Computed values

| Formula | Symmetry | Theory | Result |
|---|---|---|---|
| trigonal cesium osmium fluoride (Cs$_2$OsF$_6$) | P-3m1 | DFT (r2SCAN) | magnitude of the Os quadrupole coupling constant 820 MHz; highest-frequency Os NQR line 417 MHz |
| tetragonal LaAu$_4$ intermetallic | I4/mmm | DFT (r2SCAN) | magnitude of the Au quadrupole coupling constant 196 MHz; highest-frequency Au NQR line 112 MHz |
| tetragonal Sr$_2$AuGa$_3$Sn$_4$ intermetallic | P-4m2 | DFT (r2SCAN) | magnitude of the Au quadrupole coupling constant 98.4 MHz; highest-frequency Au NQR line 49.2 MHz |
| tetragonal Ti$_2$MnIr$_2$AgGa$_2$ | P-4m2 | DFT (r2SCAN) | magnitude of the Mn quadrupole coupling constant 0.569 MHz; highest-frequency Mn NQR line 0.171 MHz |
| trigonal rubidium mercury uranium chloride (RbHgUCl$_6$) | P-31c | r2SCAN+rVV10 | magnitude of the Hg quadrupole coupling constant 26.8 MHz; highest-frequency Hg NQR line 13.4 MHz |
| tetragonal Y$_3$Cu$_2$Au intermetallic | P4/mmm | DFT (r2SCAN) | magnitude of the Au quadrupole coupling constant 93.7 MHz; highest-frequency Au NQR line 46.8 MHz |
| tetragonal Ca$_5$Zn$_2$In intermetallic | I4/mcm | DFT (r2SCAN) | magnitude of the In quadrupole coupling constant 67.0 MHz; highest-frequency In NQR line 11.2 MHz |
| PtAgAuZn | P4mm | DFT (r2SCAN) | magnitude of the Au quadrupole coupling constant 101 MHz; highest-frequency Au NQR line 50.6 MHz |
| SrAuSbSe3 | P21/m | r2SCAN+rVV10 | magnitude of the Au quadrupole coupling constant 400 MHz; highest-frequency Au NQR line 203 MHz |
| orthorhombic potassium gold vanadium sulfide (K$_2$AuVS$_4$) | Fddd | r2SCAN+rVV10 | magnitude of the Au quadrupole coupling constant 204 MHz; highest-frequency Au NQR line 103 MHz; vanadium electric field gradient (EFG) asymmetry parameter 0.54 |
| tetragonal TiNbPt$_2$ intermetallic | P4/mmm | DFT (r2SCAN) | magnitude of the Nb quadrupole coupling constant 6.81 MHz; highest-frequency Nb NQR line 1.14 MHz; V$_{zz}$(Pt) -10.3 ×10²¹ V/m²; platinum electric field gradient (EFG) asymmetry parameter 0.00 |
| monoclinic cesium rubidium gold phosphide (CsRb$_3$Au$_2$P$_2$) | Pm | r2SCAN+rVV10 | magnitude of the Au quadrupole coupling constant 788 MHz; highest-frequency Au NQR line 394 MHz |
| BaIrGa | P4/nmm | r2SCAN+rVV10 | magnitude of the Ir quadrupole coupling constant 526 MHz; highest-frequency Ir NQR line 263 MHz |
| monoclinic Ba$_2$Au$_2$Sn intermetallic | C2/c | DFT (r2SCAN) | magnitude of the Au quadrupole coupling constant 576 MHz; highest-frequency Au NQR line 298 MHz |
| VAuGa | P4/nmm | DFT (r2SCAN) | magnitude of the Au quadrupole coupling constant 148 MHz; highest-frequency Au NQR line 74.1 MHz |
| LaIrAuSn2 | P4/nmm | DFT (r2SCAN) | magnitude of the Au quadrupole coupling constant 110 MHz; highest-frequency Au NQR line 55.0 MHz |